{"formula": "PtRhSr6Ba2", "sg": "Fm-3m, No. 225", "xc": "r2SCAN", "total spin mag. moment incl. SO coupling [μB per formula unit]": 1.15}